DFT results

* rhombohedral In7P6As (R3m), (0001) biaxial strain, ε = +1.6%: DFT (PBEsol) strain normal to the (0001) plane -0.948 %
* Hf4S5Te3 (Pm), +1.5% uniaxial strain along [010]: PBE+D3(BJ) density of states within about 0.4 eV of the Fermi level 0.129 states/eV per atom, energy relative to the unstrained cell 1.156 meV/atom, uniaxial stress, positive in tension 1.313 GPa